compound, space group, system, method, remark, formation energy [eV], experiment
monoclinic La2O2S, C2/m, "neutral O-site vacancy, referenced to the elemental phases, 30 atoms per supercell, biaxial ε∥ = +1.2% in (10-10)", MACE-MPA-0 (machine-learned potential), -, 6.3, -
rhombohedral Hf5CN4, R-3m, "neutral N-site vacancy (site 1 of 2), 30-atom host supercell, chemical potentials taken from the elemental phases", r2SCAN, -, 3.7, -
YSc2In2N5, R3m, "neutral N vacancy (next to 6 Sc), 30-atom cell, from the pure elements", PET-MAD-S 1.6 (machine-learned potential), -, 4.1, -
trigonal Bi5SbSeTe5, P3m1, "neutral Te-site vacancy (site 1 of 5), 36-atom host supercell, chemical potentials taken from the elemental phases", PBEsol+D3, doubtful: it includes the strain energy of another functional's geometry, 1.9, -
monoclinic SiGe, Cm, "neutral Ge-site vacancy (site 1 of 5), supercell size: 30 atoms, chemical potential limit: Ge-rich", LDA, doubtful: it includes the strain energy of another functional's geometry, 3.2, -
cubic SrTiO3, -, "neutral O-site vacancy, 35-atom host supercell, chemical potentials taken from the elemental phases", PBEsol, -, 5.2, -
monoclinic BaSrPt2Sb6, C2, "neutral Sb-site vacancy (site 2 of 3), 30-atom host supercell, chemical potentials taken from the elemental phases", PBE, doubtful, 0.7, -
trigonal Si2Ge5C, P3m1, "neutral C on the Si site (next to 4 Ge), 32-atom host supercell, chemical potentials taken from the elemental phases", PET-MAD-S 1.6 (machine-learned potential), -, 1.8, -
SiGe7, P3m1, "neutral Si-on-Ge antisite (site 3 of 7), 72-atom cell, Si-rich", LDA, doubtful: it includes the strain energy of another functional's geometry, 0.1, -
tetragonal SnGeSi6, P-42m, "neutral Si on the Ge site, 32-atom host supercell, chemical potentials taken from the elemental phases", PW91, doubtful: it includes the strain energy of another functional's geometry, -0.1, -
SnGe15, P3m1, "neutral Sn interstitial, 48-atom cell, Sn-rich", PBEsol, -, 2.2, -
Ga2Al3, Immm, "neutral H interstitial, 35-atom cell, Al-rich", LDA, -, 0.3, -
hexagonal TaSiC2, P6_3mc, "neutral Si on the C site (4-fold site), 32-atom host supercell, chemical potentials taken from the elemental phases", PBEsol, -, 2.6, -
GaAl4As4Sb, Cm, "neutral Al vacancy (site 2 of 4), 30-atom cell, from the pure elements", PBEsol+D3, doubtful: it includes the strain energy of another functional's geometry, 3.5, -
Zr2TiPtSi4, Pm, "neutral Ti vacancy, 32-atom cell, from the pure elements", PBE, -, 2.0, -
Hf3Ge3N8, Imm2, "neutral Ge vacancy (5-fold site), 28-atom cell, from the pure elements", r2SCAN, -, 3.5, -
fcc Hf, -, "neutral vacancy, 27-atom host supercell, chemical potentials taken from the elemental phases", PBEsol, -, 2.2, "Hf (α (hcp), P63/mmc): vacancy formation energy 2.45 eV"
Sr3Nb2TiO9, P-3m1, "neutral Nb-on-Sr antisite (site 1 of 2), 30-atom cell, from the pure elements", PBE, doubtful: it includes the strain energy of another functional's geometry, 6.3, -
cubic Li3TlTe3, Pm-3m, "neutral Te-site vacancy, 28-atom host supercell, chemical potentials taken from the elemental phases", PET-OMAD-S (machine-learned potential), -, -0.1, -
tetragonal HfTi2N3, I4/mmm, "neutral Hf-site vacancy, 30-atom host supercell, chemical potentials taken from the elemental phases", PET-OMat-S (machine-learned potential), -, 3.1, -
trigonal In4Al2PSb5, P3m1, "neutral Al-site vacancy (next to 3 P and 1 Sb), 36-atom host supercell, chemical potentials taken from the elemental phases", PBEsol, doubtful, 2.0, -
rhombohedral CaPbF4, R-3m, "neutral Pb-site vacancy, -1% biaxial strain in the (0001) plane (cubic {111}), 24-atom supercell, referenced to the pure elements", PBEsol, -, 5.0, -
monoclinic Al4N2SbP, Pm, "neutral Al-site vacancy (site 1 of 4), 32-atom host supercell, chemical potentials taken from the elemental phases", PBEsol, doubtful: it includes the strain energy of another functional's geometry, 1.0, -
SnPb3SSe2Te, Pmmm, "neutral Pb-on-S antisite, 32-atom cell, from the pure elements", MACE-MPA-0 (machine-learned potential), -, 2.4, -